First-principles data

At the HSE06-D3(BJ)//r2SCAN+rVV10 level, the reaction O-SiHMe2* + H → O-SiMe2* + H2 (hydrogen abstraction by a radical; following O-H* + SiH2Me2 → O-SiHMe2* + H2; the grafted Si is bonded to one O of the surface) on α-cristobalite SiO$_{2}$(101) with a single-silanol density of 4.9 nm⁻² (1.63 nm² cell) shows a calculated E$_{gap}$ (thin slab, incl. surface states, before reaction) of 7.05 eV, an energy of the slab's highest occupied state with respect to vacuum prior to reaction of -8.27 eV, a slab LUMO energy relative to vacuum before the reaction step of -1.22 eV, a calculated gap between the highest occupied and lowest unoccupied levels of the reacted thin slab (surface states included, any gaseous product removed) of 3.01 eV, a slab HOMO energy vs. vacuum after reaction (any gas-phase product removed) of -5.34 eV and a slab LUMO energy relative to vacuum after the reaction step (any gaseous product removed) of -2.33 eV.

According to HSE06-D3(BJ)//r2SCAN+rVV10, the etch step (*N)2SiF2 + MeOH(g) → (*N)SiF2(OCH3) + *NH (MeOH breaking the Si-N back bond; once the site has reacted with 1 HF; the site also has a dative bond to *NH2) on β-Si3N4(0001) with 6.0 NH2 and 6.0 NH per nm² (1.50 nm² cell) (remark: other bonds change too) has a calculated HOMO–LUMO gap of the thin slab with the reaction products adsorbed, including surface states of 4.32 eV.

At the r2SCAN+rVV10 level, the etch step (*Si)SiH2(OH) + H2O(g) → *SiH + SiH2(OH)2(g) (H2O breaking the last Si-Si back bond) on slab of Si(111) whose top-layer atoms are each capped with one H (1.15 nm² cell) (remark: its k-points omit Γ, so the gap may be too wide) shows a calculated electronic gap of the starting thin slab model, counting surface states of 1.43 eV, a calculated energy gap E$_{g}$ of the thin slab with its surface states at the transition state of 1.42 eV and a calculated electronic band gap of the thin slab model at the end of the step, including surface states, with any evolved gas removed of 1.43 eV.

According to HSE06-D3(BJ)//r2SCAN+rVV10, the etch step (*Ge)(*GeH)(*Si)SiH + H(g) → (*Ge)(*GeH)SiH2 + *Si• (H• breaking the Si-Si back bond) on Si$_{0.5}$Ge$_{0.5}$(100)-(2×1):H (one H per dimer atom) (at a site with one Si that starts bonded to H at 1.49, Si at 2.36, Ge at 2.40 and Ge at 2.45 Å, whose 2.36 Å bond breaks, 1.22 nm² cell) (remark: its k-points omit Γ, so the gap may be too wide; one random arrangement of the alloy) has a calculated electronic gap of the starting thin slab model, counting surface states of 2.07 eV, an energy of the highest occupied state of the initial slab, referenced to vacuum of -5.27 eV, a lowest unoccupied level of the slab relative to the vacuum level before reaction of -3.20 eV and a calculated HOMO–LUMO gap of the thin slab with the reaction products adsorbed, including surface states of 1.16 eV.

At the HSE06-D3(BJ)//r2SCAN+rVV10 level, the etch step (*Ge)2(*GeH)GeF + H2O(g) → (*Ge)(*GeH)GeF(OH) + *GeH (H2O breaking the Ge-Ge back bond) on hydrogen-passivated Ge(100)-2×1 surface with one hydrogen atom on each dimer atom (1.28 nm² cell) (remark: its k-points omit Γ, so the gap may be too wide) shows a calculated electronic gap of the starting thin slab model, counting surface states of 1.75 eV, an energy of the highest occupied state of the initial slab, referenced to vacuum of -5.41 eV, a lowest unoccupied level of the slab relative to the vacuum level before reaction of -3.66 eV, a calculated energy gap E$_{g}$ of the thin slab with its surface states at the transition state of 1.64 eV and a calculated HOMO–LUMO gap of the thin slab with the reaction products adsorbed, including surface states of 1.78 eV.

At the HSE06-D3(BJ)//r2SCAN+rVV10 level, the etch step *Al + *NH2 + HF(g) + HF(g) → *Al-F + HF(g) + NH3(g) (HF turning NH2 into NH3, with a second HF as the proton's relay) on AlN(10-10), with one NH2 on each top Al and one H on each top N (0.93 nm² cell) (remark: the saddle covers only a later part of the step) shows a calculated energy gap E$_{g}$ of the thin slab with its surface states at the transition state of 4.76 eV.

According to HSE06-D3(BJ)//r2SCAN+rVV10, the etch step HCl(g) → Cl (on 1 Zr) + H (on 1 O) (HCl splitting its H-Cl bond, starting over Zr and O) on fluorinated monoclinic ZrO2(-111), with 18.0 F per nm² (1.33 nm² cell) (remark: the surface is metastable, as it has a lower form) has a calculated electronic gap of the starting thin slab model, counting surface states of 5.85 eV, an energy of the highest occupied state of the initial slab, referenced to vacuum of -10.5 eV, a lowest unoccupied level of the slab relative to the vacuum level before reaction of -4.65 eV and a calculated HOMO–LUMO gap of the thin slab with the reaction products adsorbed, including surface states of 4.73 eV.

At the HSE06-D3(BJ)//r2SCAN+rVV10 level, the etch step *Ga + *OH + HF(g) → *Ga-F + H2O(g) (HF turning OH into H2O) on GaN(10$\bar{1}$0) with each topmost Ga capped by one OH and each topmost N by one H (0.99 nm² cell) shows a calculated electronic gap of the starting thin slab model, counting surface states of 3.84 eV, an energy of the highest occupied state of the initial slab, referenced to vacuum of -7.14 eV, a lowest unoccupied level of the slab relative to the vacuum level before reaction of -3.30 eV, a calculated energy gap E$_{g}$ of the thin slab with its surface states at the transition state of 3.84 eV, a calculated electronic band gap of the thin slab model at the end of the step, including surface states, with any evolved gas removed of 3.84 eV and a highest occupied energy level of the slab relative to vacuum after the reaction step and removal of any gaseous product of -7.41 eV.